Compound & Space group & System & Method & Remark & Result \\
\hline
In-Ga-O in the amorphous phase (In:Ga at. ratio 2:1) & - & O atom (bonded to 2 In and 2 Ga; 3.44 Å from the defect) at interstitial H (charge -1; as a hydroxyl; nearest metals Ga at 2.6 Å, In at 2.7 Å, In at 2.7 Å, In at 2.8 Å and Ga at 3.0 Å) & r2SCAN & not checked against measurements; a learned potential made the glass; it may ionize in a larger cell; metals trap two of the electrons, and in HSE06 such forms are almost never as stable as charge +1; without the cell's charged background, about 0.2 eV higher per unit of positive charge; with the core hole its sign may differ & initial-state ΔBE(O 1s) vs. the O mean in the defect-free film 0.19 eV; change in the atom's initial-state O 1s binding energy on introducing the defect 0.00 eV \\
wet-etch step in which H$_{3}$PO$_{4}$ in water breaks the Sc-O bond of the Sc$_{2}$O$_{3}$ cluster model Sc(OH)$_{2}$(H$_{2}$O)-OSc(OH)$_{2}$(H$_{2}$O) & - & 3 further explicit waters, etchant at 1 mol/L, an alternative to the lowest path found, a path on which the metal first binds the new group & LC-ωPBE-D3(BJ)/SMD//B3LYP-D4 & this method missed its lab check; a structure keeps a stray imaginary mode; the metal has fewer neighbors than in many solids, so may react far more easily than its film; the metal may hold too few waters; ωB97M-V's barriers on metals are below measured ones; forms with a further bridge, which can be much lower, were left out & Gibbs free energy barrier at 25 °C (largest rise from the reactants or any preceding minimum) 50.9 kJ/mol \\
amorphous In-Ga-Zn-O (In:Ga:Zn = 3:2:1) & - & In atom (bonded to 5 O; to 6 O without the defect; 2.54 Å from the defect) at an O vacancy with one H 2.4 Å away (charge -1; as H on metal; the missing O was bonded to 1 In, 1 Ga and 2 Zn; the metals nearest to the vacant site are In at 1.7 Å, In at 1.9 Å, Ga at 2.5 Å, In at 2.5 Å and In at 3.4 Å) & r2SCAN & not checked against measurements; a learned potential made the glass; it may ionize in a larger cell; metals trap two of the electrons, and in HSE06 such forms are almost never as stable as charge +1; without the cell's charged background, about 0.2 eV higher per unit of positive charge; with the core hole its sign may differ & initial-state ΔBE(In 1s) vs. the In mean in the defect-free film 0.89 eV; change in the atom's initial-state In 1s binding energy on introducing the defect 0.21 eV \\
interstitial oxygen in amorphous InGaZnO$_{4}$ & - & mean over sites & HSE06 (relaxed in HSE06) + transition-state theory with r2SCAN prefactors & a learned potential made the glass; not checked against measurements; it may sooner change its charge at most sites; a lower hop is often missed & log10 of the O-O bond-switching rate per second to another O pair over the lowest barrier, charge 0, T = 100 °C -4.7; log10 of the O-O bond-switching rate per second to another O pair over the lowest barrier, charge 0, T = 250 °C 0.3; log10 of the O-O bond-switching rate per second to another O pair over the lowest barrier, charge 0, T = 400 °C 3.1 \\
In-Ga-O in the amorphous phase (In:Ga at. ratio 1:5) & - & Ga atom (bonded to 5 O; 3.62 Å from the defect) at an O vacancy (charge +2; the missing O was bonded to 3 Ga; nearest metals Ga at 1.6 Å, Ga at 2.0 Å, Ga at 2.1 Å, In at 2.9 Å and Ga at 3.6 Å) & LAK on r2SCAN geometries & such values missed their lab check; a learned potential made the glass & C_Q(⁷¹Ga) -18.6 MHz \\
one S atom on free-standing graphene with a trivacancy & - & - & rev-vdW-DF2 on r2SCAN+rVV10 geometries & r2SCAN+rVV10 missed the one such barrier measured; bonds of the sheet break open; the top is a crossing of two spin states, not a saddle; partly strain, at r2SCAN+rVV10's lattice constant & transition-state energy for permeation relative to the free atom -5.40 eV; TS energy for passing through the layer relative to the pristine-layer adatom -4.56 eV \\
elementary step SiH$_{4}$* → SiH$_{3}$* + H* on the Si-terminated (111) surface of NiSi$_{2}$ at a preadsorbed Si coverage of 15.6 nm⁻² & - & 1.15 nm² cell & r2SCAN+rVV10//rev-vdW-DF2 & the same calculation in rev-vdW-DF2 missed its lab check on clean surfaces' barriers & barrier height from the adsorbed reactant to the transition state 0.86 eV; saddle-point energy with respect to the gaseous reactant 0.68 eV; difference in gas-referenced transition-state energy between the covered and clean surfaces (covered − clean) 0.12 eV \\
β-PbF$_{2}$ (111) surface & - & reaction Pb* + 2 F* + 2 SiI4(g) → Pb vacancy + PbI2(g) + 2 SiFI3(g) at a top Pb atom (originally bonded to 7 F), 1.35 nm² cell & HSE06-D3(BJ)//r2SCAN+rVV10 & r2SCAN+rVV10 missed its lab check on which materials etch; may include a rearrangement of the surface; the vacancy's form may be peculiar to r2SCAN+rVV10 & overall reaction energy per atom removed 0.77 eV \\
Ga$_{2}$O$_{3}$ in the amorphous state & - & O atom (of those within 4 Å) whose 1s level changes most at an O vacancy (charge +2) & LAK with a full core hole on r2SCAN geometries & such values missed their lab check; a learned potential made the glass; some sites aren't minima in HSE06; some sites include a lasting rearrangement of the glass & average shift in the center of gravity of the O K-edge absorption spectrum relative to the same atom without the defect (39 sites) -0.19 eV; change in centroid energy of an atom's O K-edge absorption on introducing the defect, lowest of 39 sites -1.10 eV; O K-edge absorption centroid shift relative to the same atom without the defect, maximum over 39 sites 0.56 eV; O K-edge NEXAFS centroid shift scatter (1σ, N = 39 sites) 0.31 eV; O K-edge XAS centroid shift versus the same atom in the defect-free cell, averaged over 34 sites with 3 Ga neighbours -0.15 eV; O K-edge XAS centroid shift versus the same atom in the defect-free cell, averaged over 3 sites with 4 Ga neighbours -0.59 eV \\
ligand-exchange equilibrium [Ti(OH)$_{4}$(H$_{2}$O)$_{2}$] + NH$_{3}$ ⇌ [Ti(NH$_{3}$)(OH)$_{4}$(H$_{2}$O)] + H$_{2}$O in water & - & - & DLPNO-CCSD(T)/CBS//B3LYP-D4 plus ωB97M-V/SMD solvation with no outer waters & not checked against measurements, and ωB97M-V/SMD's mean absolute error on binding constants is 9.3 log units & decimal logarithm of the equilibrium constant K at 25 °C 3.3 \\
InAlP$_{2}$ & P$\bar{4}$m2 & Rh$_\text{In}$ & DD-RSH-CAM & - & closest rhodium–phosphorus distance, charge state -1 2.39 Å; Rh off-site displacement, q = -1 0.01 Å; closest rhodium–phosphorus distance, charge state -2 2.37 Å; Rh off-site displacement, q = -2 0.04 Å \\
CH$_{3}$NH$_{2}$* on Si-terminated Mo$_{5}$Si$_{3}$(110) & - & - & rev-vdW-DF2 & - & shortest N–Mo bond length between adsorbate and surface 2.33 Å; d_C–H of the adsorbed species 1.10 Å; d_C–N of the adsorbed species 1.48 Å; d_N–H of the adsorbed species 1.03 Å \\